Calculated properties

crystal  space group  case  method  mean outward shift of the defect site's first shell of neighbours [Å]  largest shift of a host atom [Å]
YSc2AlO6 (yttrium scandium aluminum oxide)  R3, #146  neutral Sc vacancy (site 2 of 2), 40-site supercell  HSE06  0.126  0.598
ScAuAl intermetallic  P-62c, #190  neutral Al vacancy, 36-site supercell  PBEsol  -0.019  0.122
HfTa2Nb2 intermetallic  R-3m, #166  neutral antisite Ta on the Hf sublattice, 35-site supercell  r²SCAN  -0.035  0.064
Mo4Cr3  P6/mmm  neutral Cr vacancy, 28-atom cell  r²SCAN  -0.047  0.098
FeAg2CuO4 (iron silver copper oxide)  P2/m, #10  neutral Cu vacancy, 32-site supercell  r²SCAN  0.140  0.146
Mg2La3In4 intermetallic  C2/m, #12  neutral antisite Mg on the In sublattice (3-fold site), 36-site supercell  r²SCAN  0.009  0.480
Hf3Co4Si4  Immm  neutral Co vacancy, 33-atom cell  r²SCAN  -0.013  0.088
ordered Hf0.375Zr0.5Ti0.125N  Cm, #8  neutral Hf vacancy (site 3 of 3), 48-site supercell  r²SCAN  0.103  0.110
Hf4ZrC2N3  I4mm  neutral C-on-N antisite (site 3 of 3), 50-atom cell  r²SCAN  -0.022  0.031
Ta4Rh3 intermetallic  P6/mmm, #191  neutral Ta vacancy (15-fold site), 28-site supercell  r²SCAN  0.036  0.155
InBi4Te7 (indium bismuth telluride)  P-3m1, #164  neutral Te vacancy (site 3 of 4), 36-site supercell  r2SCAN+D3(BJ)  -0.189  0.193
ordered Sn0.125Ge0.875  P-4m2, #115  neutral antisite Sn on the Ge sublattice (site 1 of 4), 32-site supercell  r²SCAN  0.123  0.137
Ge6STe5  P1, #1  neutral Ge vacancy (site 6 of 6), 24-site supercell  PBEsol  -0.018  0.539
ZrMn2Pd9  P4/mmm  neutral Mn-on-Pd antisite (site 2 of 4), 24-atom cell  PBEsol  0.011  0.107
Zr6MnSi2 (zirconium manganese silicide)  P31m, #157  neutral Si vacancy, 27-site supercell  r²SCAN  0.044  0.150
In2Al5P2As5  Cm, #8  neutral P vacancy (next to 4 Al), 42-site supercell  r²SCAN  -0.112  0.424